r²SCAN predicts that Ru₂BaSb₂ [I4/mmm, No. 139] has a relative surplus of electronic states immediately below the Fermi energy over those immediately above of -3 % and a lesser of the two DOS values on either side of the Fermi level of 0.33 per eV per atom.
HSE06 gives Sn₄AuK₃ [Pmmn, No. 59] a calculated electronic band gap of 0.79 eV.
r2SCAN+rVV10 gives ZnBe3Se4 [Pmn21] a magnetization M of 0.00 μB/atom.
r²SCAN predicts that AgK₂As [Cmcm, No. 63] has a bulk elastic modulus of 23 GPa.
r²SCAN predicts that RuNi₂Ca₄C₅ [C2/m, No. 12] has a mass density of 3.78 g cm⁻³, a formation energy with respect to competing phases of 40 meV per atom, an atomization energy per atom of 5.37 eV atom⁻¹ and a DOS at EF of 0.39 per eV per atom.
r²SCAN predicts that SnMn₄Sb₃ [P6̄m2, No. 187] has a site magnetic moment (max.) of 3.88 μB, a volume magnetization μ0M of 0.98 T, an abs((N_↑ − N_↓)/(N_↑ + N_↓)) at EF of 12 % and an E(lowest non-FM order) − E(FM) of 21 meV per magnetic atom.
r²SCAN gives RuCoP [P4/nmm, No. 129] a mass density of 8.38 g cm⁻³, a formation energy with respect to competing phases of 140 meV per atom, an atomization energy per atom of 5.15 eV atom⁻¹ and a DOS at EF of 0.83 per eV per atom.
PBEsol+DMFT at 600 K, paramagnetic gives Mn₄Mg₃O₈ [R3̄m, No. 166] (double counting: following, kelvin: 600) a charge gap of the paramagnetic DMFT solution of 3.0 eV, a maximum single-axis long-lived local moment of the paramagnetic phase from DMFT of 4.8 μB and a largest instantaneous local magnetic moment along one axis from DMFT of 4.84 μB.